DFT results

compound & space group & functional & remark & theoretical band gap [eV] & measured \\
\hline
Li$_2$CdGeTe$_4$ & I$\bar{4}$2m & DFT-HSE06 & - & 1.52 & - \\
BiInSe & Pnma & DFT-HSE06 & - & 1.02 & - \\
LiSrBi & Pnma & G0W0 with spin-orbit coupling & - & 0.97 & - \\
AgAlSeS & I2$_1$2$_1$2$_1$ & HSE06+D3 & - & 2.80 & - \\
GeSb$_3$Se$_6$ & R3 & r2SCAN+rVV10 & - & 0.00 & - \\
Ca$_2$MgO$_3$ & P$\bar{3}$m1 & r2SCAN0 & - & 6.86 & - \\
chalcopyrite copper indium ditelluride & - & DFT-HSE06 & - & 1.02 & band gap = 0.94 eV (chalcopyrite, single crystal, 1.1e+17 carriers per cm³, 300 K, p-type, as-grown with slight In excess, optical absorption) \\
Ca3Bi2Te6 & R-3m & DFT-HSE06 & - & 1.59 & - \\
InAsO$_3$ & Pnma & PBE0 & - & 4.05 & - \\
SnSbTe$_3$ & P2$_1$/m & DFT-HSE06 & - & 0.00 & - \\
Ho$_3$Au$_3$Sb$_4$ & I$\bar{4}$3d & DFT-HSE06 & 4f levels left out & 0.96 & - \\
MgZn$_2$P$_2$ & P$\bar{3}$m1 & DFT-HSE06 & - & 1.25 & - \\